{"formula": "clean NiSi(010) slab (Miller indices referred to the Pnma cell with b shortest)", "case": "surface Ni atom (bonded to H and 5 Si, and to Si of the adsorbate; 0.2 Å above the adsorbate-free surface's top heavy atom) beside intact adsorbed SiH4, coverage 0.89 per nm²", "xc": "PBEsol ΔSCF on r2SCAN+rVV10 geometries", "remark": "its lab check passed, but had no case like this; the thin slab distorts; the surface is metastable, as it has a lower form; at best metastable, as a reacted form is lower", "Ni 2p3/2 chemical shift referenced to the substrate's own Ni 2p3/2 line [eV]": -0.46}